Calculated properties

Task: estimate the DFT (r2SCAN) result for Hf$_5$In$_2$Mo (I4/mmm, tetragonal).
Answer: In NQCC (absolute value) 110 MHz and highest pure quadrupole resonance frequency of indium 18.3 MHz

Q: What does r²SCAN+U+rVV10 give for Cl$_6$CoCsLa (C2, monoclinic)?
A: The La NQCC (absolute value) is 29.1 MHz, the highest pure quadrupole resonance frequency of lanthanum is 6.19 MHz, the zz component of the Co electric-field-gradient tensor in its principal axis system is 8.02 ×10²¹ V/m², the EFG asymmetry (Co) is 0.18, the Co NQCC (absolute value) is 81.4 MHz and the highest pure quadrupole resonance frequency of cobalt is 17.4 MHz.

Q: What does r²SCAN+rVV10 give for CaO$_8$Tc$_2$ (P$\bar{3}$m1, trigonal)?
A: The Tc NQCC (absolute value) is 13.3 MHz and the highest pure quadrupole resonance frequency of technetium is 2.22 MHz.

Task: estimate the DFT (r2SCAN) result for GaGeLi$_3$O$_5$ (Pna2$_1$, orthorhombic).
Answer: Ge NQCC (absolute value) 45.8 MHz and highest pure quadrupole resonance frequency of germanium 7.21 MHz

Q: What does DFT (r2SCAN) give for Sc2PdCuGa4 (Amm2)?
A: The Cu NQCC (absolute value) is 10.0 MHz and the highest pure quadrupole resonance frequency of copper is 5.02 MHz.

Task: estimate the r²SCAN+U result for F$_4$H$_2$Mn (Fddd, orthorhombic).
Answer: H NQCC (absolute value) 0.061 MHz, highest pure quadrupole resonance frequency of hydrogen 0.046 MHz, zz component of the F electric-field-gradient tensor in its principal axis system 10.6 ×10²¹ V/m² and EFG asymmetry (F) 0.71

Q: What does DFT (r2SCAN) give for H$_6$O$_6$PtRb$_2$ (R$\bar{3}$, rhombohedral)?
A: The O NQCC (absolute value) is 8.87 MHz, the highest pure quadrupole resonance frequency of oxygen is 2.48 MHz, the zz component of the H electric-field-gradient tensor in its principal axis system is 3.88 ×10²¹ V/m², the EFG asymmetry (H) is 0.07, the H NQCC (absolute value) is 0.268 MHz and the highest pure quadrupole resonance frequency of hydrogen is 0.206 MHz.

Task: estimate the DFT (r2SCAN) result for MoZnZr$_2$ (P4/mmm, tetragonal).
Answer: Mo NQCC (absolute value) 4.27 MHz, highest pure quadrupole resonance frequency of molybdenum 1.28 MHz, zz component of the Zn electric-field-gradient tensor in its principal axis system -1.68 ×10²¹ V/m², EFG asymmetry (Zn) 0.00, Zn NQCC (absolute value) 4.94 MHz and highest pure quadrupole resonance frequency of zinc 1.48 MHz